Calculated properties

When bcc Li (+2.4% [001] uniaxial strain, lateral dimensions fixed) is calculated with DFT-HSE06, the density of states within about 0.2 eV of the Fermi level is 0.403 states/eV per atom, the mean Fermi velocity is 10.14 10⁵ m/s, the energy relative to the unstrained cell is 0.327 meV/atom and the uniaxial stress, positive in tension is 0.301 GPa. When D022 VAl3 (I4/mmm) is calculated with optB88-vdW, the density of states within about 0.2 eV of the Fermi level is 0.232 states/eV per atom and the mean Fermi velocity is 1.961 10⁵ m/s. We ran DFT-r2SCAN on orthorhombic Ti2Al (Cmcm) (in the V2Al lattice) and found that its density of states within about 0.2 eV of the Fermi level is 0.857 states/eV per atom, its spin polarisation near the Fermi level is -24.13 %, its largest spin moment on one atom is 0.903 μB, its Drude plasma energy (mean over directions) is 3.206 eV and its resistivity times mean free path, ρλ (mean over directions) is 14.10 10⁻¹⁶ Ω m². When cubic MgZr3As (Pm-3m) is calculated with DFT-PBEsol, the density of states within about 0.2 eV of the Fermi level is 0.746 states/eV per atom, the shear modulus (Hill average) is 41.02 GPa, the Young's modulus (Hill average) is 107.2 GPa, the elastic constant C11 is 233.6 GPa, the elastic constant C12 is 21.48 GPa and the elastic constant C44 is 18.96 GPa. We ran LDA (VWN) on rock-salt TaC (Fm-3m) (+1.5% shear strain between [001] and [110]) and found that its density of states within about 0.2 eV of the Fermi level is 0.319 states/eV per atom and its mean Fermi velocity is 9.301 10⁵ m/s. We ran DFT-HSE06 on trigonal HfZr2TaN4 (P3m1) and found that its density of states within about 0.2 eV of the Fermi level is 0.309 states/eV per atom. We ran optB88-vdW on orthorhombic RuWO5 (Amm2) and found that its density of states within about 0.2 eV of the Fermi level is 0.255 states/eV per atom. When tetragonal Ti2TaBi (P4/mmm) is calculated with TM, the density of states within about 0.2 eV of the Fermi level is 0.778 states/eV per atom and the mean Fermi velocity is 3.291 10⁵ m/s. When rhombohedral In4GaPSb4 (R3m) is calculated with revTPSS, the density of states within about 0.2 eV of the Fermi level is 0.046 states/eV per atom. When hexagonal ScCdGa (P-6m2) (in the ScAgGa lattice) is calculated with DFT-PBEsol, the density of states within about 0.2 eV of the Fermi level is 0.639 states/eV per atom, the mean Fermi velocity is 4.695 10⁵ m/s, the Drude plasma energy (mean over directions) is 4.821 eV, the Drude plasma energy (in the basal plane) is 4.412 eV, the Drude plasma energy (along c) is 5.550 eV and the resistivity times mean free path, ρλ (mean over directions) is 11.25 10⁻¹⁶ Ω m². When cubic Sr2ZrAlO6 (Fm-3m) (in the Sr2TiAlO6 lattice) is calculated with DFT (LDA), the density of states within about 0.2 eV of the Fermi level is 0.422 states/eV per atom. We ran DFT-PBEsol on BaMgAl3 (I-4m2) and found that its density of states within about 0.2 eV of the Fermi level is 0.358 states/eV per atom, its shear modulus (Hill average) is 35.74 GPa, its Young's modulus (Hill average) is 86.11 GPa, its elastic constant C11 is 82.44 GPa, its elastic constant C12 is 27.43 GPa and its elastic constant C13 is 32.52 GPa.